Simulation summary

Task: estimate the TASK result for NiCuSb2 in P-3m1 (remark: not checked against measurements).
Answer: ρλ along the a axis at constant λ 10.4 ×10⁻¹⁶ Ω m², resistivity–mean free path product for transport along c, constant-λ approximation 16.0 ×10⁻¹⁶ Ω m² and product of bulk resistivity and electron mean free path, averaged over current directions, with constant mean free path 11.8 ×10⁻¹⁶ Ω m²

Q: What does HSE06 hybrid DFT give for a complex of one oxygen vacancy and 2 additional hydrogen atoms near the boundary between an amorphous Al2O3 film and bixbyite-phase In2O3(001) (at a depth of 5.2 Å in amorphous Al2O3 from interface 1) (remark: one site in one model; a nearby site is lower; a lower state of another sort isn't counted; a lower structure may be missing; the passivant doesn't stay bonded at the defect; includes a wider rearrangement of the stack; not checked against measurements)?
A: The binding energy (positive if bound) relative to 2 separate atoms of interstitial H 4.9 Å into the amorphous Al2O3 (Fermi level at the VBM of bixbyite In2O3) is 0.86 eV.